Computed values

Compound	Space group	System	Theory	Bulk modulus [GPa]
NbNi2Zn3	P4/mmm	-	DFT-PBEsol	167
PtMoO4	P-1	-	PET-MAD-S 1.6 (machine-learned potential)	226
Co3Sn4	R-3m	-	DFT (r2SCAN)	117
Zr3Te	I-4	-	DFT (r2SCAN)	111
CoSn	Pm-3m	on the lattice of CoAl	vdW-DF-cx	494
TiWAs	P-62m	-	MACE-MPA-0 (machine-learned potential)	223
Cr3Au	Pm-3n	on the lattice of V3Au	DFT (r2SCAN)	159
NaRa2ReO6	Fm-3m	-	DFT-PBEsol	89
IrIn2	Fm-3m	on the lattice of IrPb2	BEEF-vdW	40
Sc3BiS2	Immm	-	PET-OMAD-S (machine-learned potential)	89
Nb4Mn4Ni4Zn3Ga	P-43m	-	DFT-PBEsol	206
AuAlSnSe4	I-4	-	PET-MAD-S 1.6 (machine-learned potential)	33
RhCo3Ag	R3m	-	MACE-MPA-0 (machine-learned potential)	171
MgPd2Ag	P4/mmm	-	optB88-vdW	113
ZrNi3Ge2Si2	Pm	-	hybrid DFT (HSE06)	128
ZnSnS	P2_1/m	-	DFT-PBEsol	43
SrZnO2	P4/mmm	-	PET-OMat-S (machine-learned potential)	97
Y4Au3Sb	I4/mmm	-	DFT-PBEsol	86
Lu6TeO12	R-3	on the lattice of Bi6TeO12	DFT (r2SCAN)	62
Nb3RuMo4	P4/mmm	-	hybrid DFT (HSE06)	251
K2Al2O2TeS	Pmm2	-	SevenNet-0 (machine-learned potential)	38
CoMnNi4	Pm	-	PET-OMat-S (machine-learned potential)	141
TlGaO2	Ima2	-	MACE-MPA-0 (machine-learned potential)	63
TiCoNi2	P4/mmm	-	SevenNet-0 (machine-learned potential)	184